At the MGGAC level, ZrNiGe (10-10) [P63mc, hexagonal] (10.6-Å-thick slab) shows a workfunction of 4.92 eV.